Computed values

At the GGA-PBEsol level, Nb8Ir (I4/mmm) shows a volume per atom of 17.0 Å3/atom.

According to r²SCAN, LaPdIn2Si (Imm2) has a volume per atom of 22.2 Å3/atom.